DFT results

| formula | space group | functional | formation energy [eV per atom] |
|---|---|---|---|
| Al$_4$Si$_9$P$_3$ | P-4m2, No. 115 | DFT-r2SCAN | -0.23 |
| LiBeB4N5 | Pbcm | r²SCAN+rVV10 | -1.29 |